We ran PET-OMat-S (machine-learned potential) on In$_2$Al$_5$P$_5$Sb$_2$ (space group No. 160) (-3% strain applied along the [11$\bar{2}$0] axis) and found that its strain energy per atom is 6.445 meV atom⁻¹ and its uniaxial stress (tension positive) is -2.756 GPa.
When VB$_3$ (space group No. 166) (-1.6% strain applied along the [1$\bar{1}$00] axis) is calculated with PET-MAD-S 1.6 (machine-learned potential), the strain energy per atom is 3.224 meV atom⁻¹ and the uniaxial stress (tension positive) is -8.404 GPa.
We ran r²SCAN on Ba$_2$AgSbO$_6$ (space group No. 87) (+2.4% strain applied along the [001] axis) and found that its strain energy per atom is 1.951 meV atom⁻¹ and its uniaxial stress (tension positive) is 1.781 GPa.
When GeAsSe (space group Pnna) (+3% uniaxial strain along [100]) is calculated with rev-vdW-DF2, the strain energy per atom is 3.048 meV atom⁻¹ and the uniaxial stress (tension positive) is 1.332 GPa.
We ran MACE-MPA-0 (machine-learned potential) on Mn6B2Si (space group Immm) (-1.6% biaxial strain in the (100) plane) and found that its strain energy per atom is 5.629 meV atom⁻¹ and its mean biaxial stress (tension positive) is -5.980 GPa.
We ran r²SCAN on GaAl4As4Sb (space group Imm2) (-1.5% biaxial strain in the (001) plane) and found that its strain energy per atom is 4.015 meV atom⁻¹ and its mean biaxial stress (tension positive) is -1.796 GPa.
When Y7Ni2TeSe (space group Imm2) (+1% uniaxial strain along [001]) is calculated with r²SCAN+rVV10, the strain energy per atom is 0.589 meV atom⁻¹ and the uniaxial stress (tension positive) is 0.687 GPa.
We ran PET-OMat-S (machine-learned potential) on TaCo$_2$Al (space group No. 225) (under biaxial strain of +1% in the (001) plane, other dimensions fixed) and found that its strain energy per atom is 3.577 meV atom⁻¹ and its mean biaxial stress (tension positive) is 4.331 GPa.
When Mg$_2$ZnAs$_2$ (space group No. 72) (uniaxial ε_[001] = +3%, ε$_⊥$ = 0) is calculated with r²SCAN, the strain energy per atom is 4.408 meV atom⁻¹ and the uniaxial stress (tension positive) is 2.335 GPa.
We ran SevenNet-l3i5 (machine-learned potential) on KCoF$_3$ (space group No. 123) (+1.5% strain applied along the [001] axis) and found that its strain energy per atom is 0.891 meV atom⁻¹ and its uniaxial stress (tension positive) is 1.344 GPa.
When Sn3PbO8 (space group Pm) (+2% biaxial strain in the (001) plane) is calculated with r²SCAN, the strain energy per atom is 5.678 meV atom⁻¹ and the mean biaxial stress (tension positive) is 3.901 GPa.
When In7GaTe3Se5 (space group P3m1) (-1.5% biaxial strain in the (0001) plane) is calculated with r²SCAN+D3(BJ), the strain energy per atom is 3.670 meV atom⁻¹ and the mean biaxial stress (tension positive) is -1.248 GPa.
We ran r²SCAN on In$_2$B$_2$PAs$_3$ (space group No. 8) (+1.5% (010) biaxial strain) and found that its strain energy per atom is 5.114 meV atom⁻¹ and its mean biaxial stress (tension positive) is 2.792 GPa.
We ran r²SCAN on RhGa (space group No. 198) (-1% (001) biaxial strain) and found that its strain energy per atom is 2.810 meV atom⁻¹ and its mean biaxial stress (tension positive) is -3.062 GPa.
We ran PET-OMat-S (machine-learned potential) on TiCo$_2$Si$_6$ (space group No. 164) (under biaxial strain of -3% in the (11$\bar{2}$0) plane, other dimensions fixed) and found that its strain energy per atom is 26.93 meV atom⁻¹ and its mean biaxial stress (tension positive) is -10.88 GPa.
We ran PET-OMAD-S (machine-learned potential) on Ti$_6$NiAl (space group No. 200) (-1% (001) biaxial strain) and found that its strain energy per atom is 2.195 meV atom⁻¹ and its mean biaxial stress (tension positive) is -2.344 GPa.
When beta-WB (space group Cmcm) (-0.8% uniaxial strain along [010]) is calculated with PET-OMat-S (machine-learned potential), the strain energy per atom is 0.857 meV atom⁻¹ and the uniaxial stress (tension positive) is -3.104 GPa.
We ran MACE-MPA-0 (machine-learned potential) on LuFeGe$_2$ (space group No. 63) (-4.5% (001) biaxial strain) and found that its strain energy per atom is 9.354 meV atom⁻¹ and its mean biaxial stress (tension positive) is -2.457 GPa.
When BaAgBi (space group No. 194) (under biaxial strain of +3% in the (11$\bar{2}$0) plane, other dimensions fixed) is calculated with MACE-MPA-0 (machine-learned potential), the strain energy per atom is 11.55 meV atom⁻¹ and the mean biaxial stress (tension positive) is 1.693 GPa.
We ran EAM (force field) on FePd8Cu2 (space group C2/m) (+1% biaxial strain in the (001) plane) and found that its strain energy per atom is 1.998 meV atom⁻¹ and its mean biaxial stress (tension positive) is 2.248 GPa.
We ran rVV10 on CB$_4$Cl$_6$O (space group No. 160) (+3% [11$\bar{2}$0]/[0001] shear strain) and found that its strain energy per atom is 0.258 meV atom⁻¹ and its τ is 0.133 GPa.
We ran r²SCAN on PbGeSeO6 (space group P312) (+1.5% uniaxial strain along [0001], other dimensions held) and found that its strain energy per atom is 0.983 meV atom⁻¹ and its uniaxial stress (tension positive) is 2.157 GPa.
We ran PET-OMat-S (machine-learned potential) on InSb (space group No. 63) (+1% (100) biaxial strain) and found that its strain energy per atom is 1.597 meV atom⁻¹ and its mean biaxial stress (tension positive) is 0.829 GPa.
When In2Ga5PSb6 (space group R3m) (+3.6% uniaxial strain along [0001]) is calculated with GGA-PBEsol, the strain energy per atom is 9.892 meV atom⁻¹ and the uniaxial stress (tension positive) is 3.091 GPa.